Crystal  Symmetry  Case  Functional  Remark  Mean electron mass [electron masses]
SnGeSi2O8  P1  +0.75% uniaxial strain along [001]  GLLB-SC  -  0.83
BN  P63/mmc  +1% biaxial strain in the (0001) plane, other dimensions held  LDA  -  0.48
α-Ga₄GeO₈  -  -  PBE+D3(BJ)  -  0.26
ordered Hf₀.₅Zr₀.₅SSe  Cm  -  PBE  doubtful  0.48